Compound; Symmetry; System; Theory; Result
InLa3Mg2; P4/mmm; -; SevenNet-0 (machine-learned potential); minimum optical phonon frequency ω_min at the Γ point (imaginary modes negative) 46.07 cm-1
AuZrCaLi; F-43m; -; DFT-PBEsol; formation energy from the elements -0.1 eV atom⁻¹
Ga6NiCa; P4/mmm; -; DFT-r2SCAN; electron-phonon resistivity at 300 K 14 μΩ cm
Ni8CrV; P4/m; +2.4% isotropic strain within the (001) plane; mBEEF; "density of states within about 0.2 eV of the Fermi energy 1.139 states/eV per atom; E_strained − E_unstrained 8.553 meV/atom; mean in-plane stress σ∥ (positive = tensile) 4.825 GPa"